Simulation summary

DD-r²SCANH gives Mg3CdZn4Te8 [P3m1] a computed bandgap of 2.4 eV.
HISS gives wurtzite GaAs [P63mc] (+2.25% shear strain between [0001] and [11-20]) a computed bandgap of 1.7 eV. Experiment gives unstrained GaAs (F-43m) a band gap of 1.42 eV (300 K).
DFT-HSE06 predicts that Cd3 Fe1 Ir2 [P4/mmm, No. 123] (constrained to the FeIr2Al3 lattice) has a computed bandgap of 0.0 eV.
GLLB-SC predicts that SnSi5C6 [P3m1] (-2.4% biaxial strain in the (0001) plane) has a computed bandgap of 1.3 eV.
r²SCAN50 gives beta-GaS [P63/mmc] a computed bandgap of 4.6 eV. When it is measured, the band gap is 2.5 eV.
DFT (LDA) gives Nb1 Ta2 [Fd-3m, No. 227] a computed bandgap of 0.0 eV.
r²SCANh gives Na2CuAs [Cmcm] (+1% uniaxial strain along [001]) a computed bandgap of 1.3 eV.
DFT (LDA) gives Cs2Cd2SnTe4 [C2/m] (-1% uniaxial strain along [100]) a computed bandgap of 0.9 eV.
HISS gives Hf1 N1 Zr2 [Immm, No. 71] (constrained to the Zr2TiN lattice) a computed bandgap of 0.0 eV.
vdW-DF-cx gives Au3 Cu1 Ni6 Zn2 [C2/m, No. 12] a computed bandgap of 0.0 eV.
DFT-PBEsol gives Ti1 V1 [Pm-3m, No. 221] (remark: not the ground state; doubtful) a computed bandgap of 0.0 eV.
DFT-HSE06 predicts that PdAuNiSn2 [P3m1] (+1% biaxial strain in the (10-10) plane, other dimensions held) has a computed bandgap of 0.0 eV.
rVV10 gives Mo2 S7 Se1 W2 [P3m1, No. 156] (ε_biax = +0.75% in the (0001) plane) a computed bandgap of 0.5 eV.
DFT-PBEsol predicts that rock-salt CdS [Fm-3m] (+1.5% uniaxial strain along [001]) (remark: doubtful: the gap is so narrow that the bands may be crossed or inverted) has a computed bandgap of 0.0 eV. Experimentally, unstrained CdS (phase not stated) has a band gap of 2.42 eV (direct, bulk).
vdW-DF-cx predicts that Cs2 F6 Na1 Tl1 [Fm-3m, No. 225] has a computed bandgap of 3.6 eV.
DFT-HSE06 predicts that CsOsF6 (cesium hexafluoroosmate(V)) [R-3, No. 148] (+3% strain along the [1-100] axis, no transverse cell relaxation) has a computed bandgap of 3.7 eV.
r²SCAN+SOC gives Al3 As5 Ga1 In1 [Imm2, No. 44] (constrained to the InGaAl3P5 lattice) a computed bandgap of 1.5 eV.
DFT-HSE06 predicts that Ge2 Mo1 Ni2 Pd1 [P4mm, No. 99] (-1% axial strain in the [001] direction) has a computed bandgap of 0.0 eV.
DFT-PBEsol gives Ag1 Ca10 Cu1 [I4/mmm, No. 139] a computed bandgap of 0.0 eV.
DFT-HSE06 predicts that Mg2SnO4 (magnesium orthostannate) [P-3m1, No. 164] has a computed bandgap of 3.7 eV.
HISS gives Pb2O3 (lead sesquioxide) [P21/c, No. 14] a computed bandgap of 2.4 eV.
GW (G0W0@HSE06) predicts that F4 La2 S2 Sr1 [I4/mmm, No. 139] (ε_biax = -1% in the (001) plane) has a computed bandgap of 3.5 eV.
DFT (LDA) gives S2 Se2 Te1 Ti1 [P-1, No. 2] a computed bandgap of 0.0 eV.
DFT-PBEsol predicts that D022 TaPt3 [I4/mmm] has a computed bandgap of 0.0 eV.